DFT results

We ran GGA-PBEsol on Cr2InN3Y6 (C2/m, #12) (remark: not the ground state) and found that its ΔH_mix relative to Y2InN (R-3m) and Y2CrN (R-3m) is -8.702 meV atom⁻¹, its isotropic Poisson ratio (VRH) is 0.257, its longitudinal sound velocity v_l (polycrystalline) is 4.928 km s⁻¹, its isotropic aggregate V_S is 2.819 km s⁻¹ and its Debye temperature from elastic constants is 345.2 K.